First-principles data

Task: estimate the OFR2 result for the (1 0 0) surface of Ni7In3 (C2/m) (thickness t = 13.0 Å).
Answer: D(E) averaged from about 0.2 eV below to about 0.2 eV above EF 1.087 states/eV per atom

Q: What does HSE06 give for a neutral vacant P site (site 1 of 6) in InGa4AlP6 (Pmm2) (24-atom cell, chemical potentials of the pure elements) (remark: doubtful: it includes the strain energy of another functional's geometry)?
A: The ΔEf is 3.51 eV.

Q: What does r²SCAN give for a neutral H interstitial defect in W2MnB2 (P4/mbm) (30-atom cell, chemical potentials of the pure elements) (remark: not the ground state; doubtful)?
A: The ΔEf is 0.77 eV.

Q: What does vdW-DF3-opt2 give for NbW2Mo4 (I4mm)?
A: The D(E) averaged from about 0.2 eV below to about 0.2 eV above EF is 0.440 states/eV per atom.